Simulation summary

GGA-PBEsol gives Co3NiSi8 (P4/mmm) a density of states within about 0.4 eV of the Fermi energy of 0.280 states/eV per atom.